{"compound": "ZrSn2S2Se4", "space_group": "Cm", "method": "HSE06+D3", "computed minimum vertical band gap [eV]": 1.551}
{"compound": "ordered ZnSe0.25Te0.75", "space_group": "P3m1", "system": "neutral native Zn interstitial, periodic cell with 32 atoms", "method": "HSE06", "total spin magnetic moment of the cell [μ_B]": 0.000, "max. atomic spin moment m_s [μ_B]": 0.000}